Simulation summary

[DFT-r2SCAN] CSb₂Sc₄ (space group I4/mmm, No. 139): shear modulus = 47 GPa, Young's modulus = 119 GPa
[r2SCAN+rVV10] O₃SeSr (space group P2₁/m, No. 11): shear modulus = 33 GPa, Young's modulus = 85 GPa
[DFT-r2SCAN] pyrite-type ZnSe2 (space group Pa-3): shear modulus = 30 GPa, Young's modulus = 79 GPa
[DFT-r2SCAN] CuGa₃Ni₂Sc₃ (space group P-62m, No. 189), treated as non-magnetic: shear modulus = 58 GPa, Young's modulus = 150 GPa
[r2SCAN+rVV10] Ag2AuSbTe3 (space group Cc): shear modulus = 13.4 GPa, Young's modulus = 35.8 GPa
[DFT-PBE] CeInPt (space group P-62m, No. 189): shear modulus = 37.1 GPa, Young's modulus = 99 GPa
[r2SCAN+rVV10] YBi2O4Br (space group P4/mmm): shear modulus = 45 GPa, Young's modulus = 114 GPa
[r2SCAN+rVV10] Cs₂O₂Pt (space group Immm, No. 71): shear modulus = 30 GPa, Young's modulus = 77 GPa